With ωB97M-V//r²SCAN+rVV10 with a CCSD(T) cluster correction, we obtain for the etch step (*O)2Si(OH)2 + HCl(g) → (*O)2SiCl(OH) + H2O(g) (HCl replacing OH) on hydroxylated α-quartz SiO2(0001) with 9.7 geminal silanols per nm² (surface area of 1.44 nm² per cell) (remark: r2SCAN+rVV10 missed its lab check on barriers; the saddle may be that of another motion) an activation barrier (from the adsorbed state) of 1.09 eV, a transition-state energy (relative to the separated reactants) of 0.91 eV and a reverse barrier (from the adsorbed products) of 0.82 eV.
With r²SCAN+rVV10, we obtain for the etch step (*Ge)SiCl3 + Cl(g) → *Ge• + SiCl4(g) (Cl• breaking the last Si-Ge back bond, from the Si side; once the site has reacted with 2 Cl2; Ge in place of three of the site's Si neighbours) on Si(100)-(2×1), with one Cl on each dimer atom (1.18 nm² cell) (remark: this method missed its lab check on barriers; a lower path may exist; includes the strain of a crowded layer; semilocal DFT tends to lower or remove radicals' barriers) an activation barrier (from the adsorbed state) of 0.46 eV.